{"formula": "GeBi4Te7", "sg": "P-3m1", "case": "at 6 GPa", "xc": "rVV10", "change in cell volume [%]": -11.22}
{"formula": "Si8C7Ge", "sg": "P3m1", "case": "at p = 4 GPa", "xc": "rev-vdW-DF2", "change in cell volume [%]": -3.372}
{"formula": "TiReSe4", "sg": "P-6m2", "case": "at p = 2 GPa", "xc": "PBE+D3(BJ)", "change in cell volume [%]": -3.751}
{"formula": "In6P3As2Sb", "sg": "P-4m2", "case": "at 2 GPa", "xc": "DFT-PBEsol", "change in cell volume [%]": -3.151}
{"formula": "ZrSi3C2Ge2", "sg": "P3m1", "case": "at p = 15 GPa", "xc": "DFT-PBEsol", "change in cell volume [%]": -9.199}
{"formula": "InGa2B3N6", "sg": "P3m1", "case": "at p = 3 GPa", "xc": "DFT-PBE", "change in cell volume [%]": -1.442}
{"formula": "TaSi", "sg": "P63/mmc", "case": "at p = 3 GPa", "xc": "DFT (LDA)", "change in cell volume [%]": -2.141}
{"formula": "Zr2Ge2TeO", "sg": "P4mm", "case": "at p = 2.5 GPa", "xc": "DFT-PBE", "change in cell volume [%]": -2.404}
{"formula": "Cu2CdSnO4", "sg": "P-3m1", "case": "at p = 20 GPa", "xc": "DFT-PBEsol", "change in cell volume [%]": -14.30}
{"formula": "CuMnO2", "sg": "P4/mmm", "case": "at 4.5 GPa", "xc": "DFT-PBE", "change in cell volume [%]": -4.545}
{"formula": "Cu2MgSiO4", "sg": "P-3m1", "case": "at p = 6 GPa", "xc": "DFT-PBE", "change in cell volume [%]": -4.334}
{"formula": "Zr3Ti2O10", "sg": "I4/mmm", "case": "at p = 3 GPa", "xc": "DFT-PBE", "change in cell volume [%]": -1.227}
{"formula": "In2GaAlS6", "sg": "R3", "case": "at p = 1 GPa", "xc": "DFT-PBE", "change in cell volume [%]": -1.298}
{"formula": "Hg3CdS2Te2", "sg": "P4/mmm", "case": "at 3 GPa", "xc": "DFT-PBE", "change in cell volume [%]": -5.026}
{"formula": "SnZnO2", "sg": "P4mm", "case": "at p = 6 GPa", "xc": "r2SCAN+rVV10", "change in cell volume [%]": -14.34}
{"formula": "ScAl3O6", "sg": "P-3m1", "case": "at p = 12 GPa", "xc": "DFT-PBE", "change in cell volume [%]": -5.196}
{"formula": "MnFeCo6", "sg": "P4/mmm", "case": "at p = 6 GPa", "xc": "DFT-PBEsol", "change in cell volume [%]": -3.829}
{"formula": "Cr2HF", "sg": "P-4m2", "case": "at p = 1.5 GPa", "xc": "DFT-PBE", "remark": "not the ground state", "change in cell volume [%]": -2.242}
{"formula": "TaBi2SbO10", "sg": "P4mm", "case": "at p = 4.5 GPa", "xc": "DFT-PBEsol", "change in cell volume [%]": -6.693}
{"formula": "TaCrAlC", "sg": "P-3m1", "case": "at 15 GPa", "xc": "DFT-r2SCAN", "change in cell volume [%]": -6.188}
{"formula": "TaGa3", "sg": "I4/mmm", "case": "at p = 6 GPa", "xc": "DFT-PBE", "change in cell volume [%]": -4.117}
{"formula": "Zn5S3Se2", "sg": "R3m", "case": "at p = 2 GPa", "xc": "DFT-PBEsol", "change in cell volume [%]": -2.568}
{"formula": "tungsten(VI) sulfide", "sg": "P-421m", "case": "at p = 1 GPa", "xc": "PBE+D3(BJ)", "change in cell volume [%]": -7.588}
{"formula": "Sr2ZrHfO6", "sg": "P4/mmm", "case": "at p = 4 GPa", "xc": "DFT-r2SCAN", "change in cell volume [%]": -2.178}